| Formula | Space group | System | Method | Remark | Result |
|---|---|---|---|---|---|
| diamond cubic Si | Fd-3m | interstitial Mn, in its lowest form at each charge | HSE06 | - | lowest principal value of the elastic dipole tensor for q = +1, EF = E_VBM (positive = expansive) 3.8 eV; middle eigenvalue of the elastic dipole tensor, charge state +1, EF at the valence band maximum (positive for lattice expansion) 4.7 eV; largest principal value of the elastic dipole tensor in charge state +1 with the Fermi level at the VBM (positive for lattice expansion) 4.7 eV |
| fcc Cu | - | Cr_Cu-V_Cu complex, in the most stable geometry along its diffusion pathway | PBEsol | a rival form or path lies close; this method missed its lab check | lowest eigenvalue of the elastic dipole tensor (positive for lattice expansion) -2.3 eV; intermediate eigenvalue of the elastic dipole tensor (positive for lattice expansion) -1.1 eV; largest principal value of the elastic dipole tensor (positive for lattice expansion) -0.3 eV |